Computed values

crystal & case & method & remark & result \\
\hline
an extra Mg atom in amorphous Ti38B25N37 & relaxed from the largest voids, mean over sites & PBEsol on r²SCAN geometries & the same calculation in r2SCAN missed its lab check; a learned potential made the glass; other atoms move most in some hops; single hops understate the barrier to diffusion & lowest single-hop migration barrier 1.42 eV; insertion energy at the transition state of the easiest hop, with respect to bulk Mg 0.95 eV \\
added La atom in a-Ni$_{55}$W$_{45}$ & geometry-optimized from the largest cavities, site average & DFT (r2SCAN) & this method missed its lab check; a learned potential made the glass; single hops understate the barrier to diffusion & lowest single-hop migration barrier 2.41 eV \\
added Ge atom in a-Cu$_{50}$Zr$_{50}$ & geometry-optimized from the largest cavities, site average & DFT (r2SCAN) & this method missed its lab check; a learned potential made the glass; other atoms move most in some hops; single hops understate the barrier to diffusion & lowest single-hop migration barrier 0.80 eV \\
an extra B atom in amorphous Ni50Ta50 & relaxed from the largest voids, mean over sites & DFT (r2SCAN) & this method missed its lab check; a learned potential made the glass; single hops understate the barrier to diffusion & lowest single-hop migration barrier 1.09 eV \\